DFT results

When I41/amd Mo2N(001) on Fm-3m Pd(100) is calculated with r2SCAN+rVV10, the work of separation is 3.86 J/m², the shortest distance across is 2.33 Å and the contact potential is -1.50 eV. We ran r2SCAN+rVV10 on P63/mmc Ta2GaC(0001) on I-42d MgGeAs2(110) and found that its shortest distance across is 2.55 Å and its interface dipole is 0.54 eV. When interstitial Na at the interface between SiO2 and Si(111), modelled as abrupt (areal density 0.49 × 10¹⁴ cm⁻²) is calculated with r2SCAN meta-GGA (remark: an idealized interface; this method failed its lab check), the segregation energy (from the interior of Si) is -2.77 eV. We ran r2SCAN+rVV10 on B2 TbMg(111) on top of monoclinic ZnV2O6(201) and found that its shortest distance across is 1.95 Å and its interface dipole is -3.28 eV. We ran r2SCAN+rVV10 with HSE06 band edges on a monoclinic ZnV2O6(201)/orthorhombic SiS2(100) stack and found that its valence offset (film less substrate) is -1.82 eV and its conduction offset (film less substrate) is -2.11 eV. When cubic HfRu(100) on top of trigonal SrSb2O6(10-12) is calculated with r2SCAN+rVV10, the shortest distance across is 1.86 Å and the interface dipole is -0.05 eV. We ran r2SCAN+rVV10 on cubic SrTl(111) on top of cubic ZrO2(111) and found that its shortest distance across is 2.48 Å and its interface dipole is -0.16 eV. We ran r2SCAN+rVV10 on trigonal Ti6O(0001) on top of tetragonal HfO2(001) (remark: this method failed a lab check: work of separation) and found that its work of separation is 3.22 J/m². We ran r2SCAN meta-GGA on SiGe(110) covered by V3B2 and found that its interface energy is 0.97 J/m². We ran HSE06 with spin–orbit coupling on a MgTe0.8125S0.1875/CdTe heterostructure, strained to CdTe (001) and found that its electron barrier from the first layer into the second is -0.821 eV, its hole barrier from the first layer into the second is -0.589 eV, its computed first layer's gap is 2.677 eV and its computed second layer's gap is 1.266 eV. We ran r2SCAN+rVV10 on α-BiTaO4(010) on top of ferroelectric orthorhombic ZrO2(210) and found that its work of separation is 1.33 J/m², its shortest distance across is 2.04 Å and its interface dipole is -1.19 eV. When orthorhombic V2B3(010)/tetragonal Sr3SiO5(101) is calculated with r2SCAN+rVV10 with HSE06 band edges (remark: this method failed a lab check: a barrier's change between two metals on one substrate), the electron barrier is 1.85 eV and the hole barrier is 3.77 eV.